Computed values

Compound; Case; Method; Remark; Result
Ru(0001) with one hcp-bound O atom per four top-layer Ru atoms (2×2 periodicity); "O atom (in C9H9O3Ru; bonded to C) of the adsorbed product of the step Ru(dmbd)(CO)3 → C9H9O3Ru* + H* (Ru(dmbd)(CO)3 dissociates at a C-H bond of one of the diene's methyls; dmbd = 2,3-dimethylbutadiene), at a coverage of 0.99/nm²"; r²SCAN ΔSCF on r²SCAN+rVV10 geometries; "its lab check passed, but had no case like this; the product may have lower forms"; core-level O 1s binding energy (from the Fermi level, calibrated to one measured line) 533.14 eV
amorphous SiO2 with 4.1 OH per nm²; "reaction O-[C5H13O2Si]* + MoO2Cl2 → O-MoOCl2(O[C5H13O2Si])* at a full inhibitor layer of trimethoxy(propyl)silane (bound by Si(nPr)(OMe)3 + H* → SiC5H13O2* + CH4O; 2.8 per nm²), 1.45 nm² cell, gas at 10 Pa"; transition-state theory on r²SCAN+rVV10; "not checked against measurements; one patch of a glass that a learned potential made; the slab has a lower form; with estimated vibrations"; "log10 of the prefactor of the reaction from the adsorbed state in s⁻¹ (400 °C) 11.4; log10 of the rate constant of the reaction from the adsorbed state in s⁻¹ (400 °C) 2.6"